Calculated properties

Ni3CuAl2 in P4/mmm, (110) surface, 8.2 Å film by v2-sregTM => density of states within about 0.2 eV of the Fermi level 0.513 states/eV per atom
RbLiZnS2 in I-4m2 by HSE06 => mean electron mass 0.26 m_e
NaCl-type magnesium selenide, Ta_Mg center, substituted fraction x = 1/27 by M06-2X => net spin moment of the cell 3 μB, largest spin moment on one atom 1.957 μB
Ga3Al5In4P6As6 in P1, #1 by MS2 (remark: doubtful: it includes the strain energy of another functional's geometry) => energy of mixing from In2Ga4P3As3 and In2Al4P3As3 in the P1 structure 2.310 meV/atom
WMo5Al2 in P-4m2, Ti substituting for W, 1 in 4 by LDA => density of states within about 0.4 eV of the Fermi level 0.437 states/eV per atom
ordered Hg0.25Zn0.75S in Pm, #6, S_i⁰ center, pure-element reservoirs, 32-atom supercell by PBEsol => defect formation energy 1.78 eV
Sn2Ti2ZrS10 in C2/m, #12 by rVV10 => energy of formation -1.06 eV/atom
Ni5Co5Fe2 in C2/m, #12 by PBEsol => mean distance from Ni to its 12 nearest neighbours 2.460 Å
Bi2Te3-type indium(III) telluride, Sb_Te center (6-fold site), substituted fraction x = 1/21 by r2SCAN+D3(BJ) => lattice constant a 4.278 Å, lattice constant c 28.84 Å, mean distance from the doped site to its 6 nearest neighbours 3.084 Å, change in volume per atom -1.208 %
TiNaCs2Br6 in Fm-3m, #225 by r2SCAN => lattice constant a 10.99 Å, density 4.084 g/cm³, mean distance to the nearest neighbour 2.881 Å, shortest distance between two atoms 2.590 Å
wolframite indium tantalate in P2/c, #13, Lu_Ta center, substituted fraction x = 1/4 by HSE06 => substitution energy 4.70 eV
PtY2Te, thin film exposing the (11-20) face, about 10 Å thick, orientation given in the ordered crystal's axes, with tin in place of the outermost platinum by PBEsol => calculated band gap 0.00 eV